First-principles data

formula	symmetry	case	theory	electron mass in HSE06, in the lightest direction [mₑ]	electron mass in HSE06, in the heaviest direction [mₑ]	assured density-of-states mass of the electrons in HSE06 [mₑ]	complexity factor of the electrons in HSE06	assured complexity factor of the electrons in HSE06	least vertical distance from the electrons' band to the next, near its edge, in HSE06 [eV]
Sr3PbSeS3	Pm-3m	carriers: electrons	HSE06	0.14	0.14	0.13	0.9	0.9	1.45
trigonal CuSi2P3	#144	carriers: electrons	HSE06	0.25	0.49	1.56	8.6	8.6	0.01
rhombohedral HgGa2Si6Se2	#166	carriers: electrons	HSE06	0.22	15.41	2.38	19.5	19.5	0.05
cubic PtGeTe	#198	carriers: electrons	HSE06	0.88	0.88	1.37	1.9	1.9	0.00